When tricarbonyl(trimethylenemethane)ruthenium adsorbed on a full inhibitor layer of CF3COOH (bound by CF3COOH → C2O2F3* + ½ H2; 5.6 per nm²) on clean (100) surface of TiN (surface cell area 1.78 nm²) is calculated with r2SCAN+rVV10 (remark: its electronic state is in doubt), the shortest C–F distance between the molecule and an inhibitor (C in the molecule, F in the inhibitor) is 3.09 Å, the precursor Ru height above the top non-hydrogen atom of the undisturbed layer is 4.5 Å and the Q_Bader(adsorbate) is 0.02 e.